r²SCAN on r²SCAN+rVV10 geometries run on a free-standing (101) film of 8 cation layers cut from polar orthorhombic (Pca21) HfO2, polar axis c, with 5 H2O taken up on each face per 36 Å² cell (remark: not checked against measurements; includes the effect of the field from its faces' net charge) finished: energy with respect to the bulk monoclinic (P21/c) phase and isolated H2O at 0 K = -112.5 meV per cation
one-shot HSE06 on r²SCAN+rVV10 orbitals and geometries run on slab model of the antipolar orthorhombic Pbca Hf0.5Zr0.5O2 (011) surface (free-standing, 8 cation layers), indexed on a 10.0 × 5.2 × 5.1 Å cell, Hf and Zr in alternate planes, with 3 H2O taken up on each face per 73 Å² cell (remark: not checked against measurements) finished: energy with respect to the bulk monoclinic (P21/c) phase and isolated H2O at 0 K = 192.7 meV per cation, relative energy of the parent bulk polymorph, referenced to bulk monoclinic P21/c = 54.8 meV per cation